Computed values

Q: What does kinetic Monte Carlo on r2SCAN (VASP) give for oxygen on Cu(111), after 10 L of O2 at 450 K?
A: The O_ads coverage is 0.12 ML.

Task: estimate the HSE06 (CP2K, on relaxed structures, arrangements: 3) result for H migration along O-Si⁴⁺-O at the Si(001)/SiO2 interface under +1.0% strain (model B, around site 30, Si-O-Si angles 153° and 157°).
Answer: defect formation energy E_form, taking the atom in crystalline silicon as the reference 0.46 eV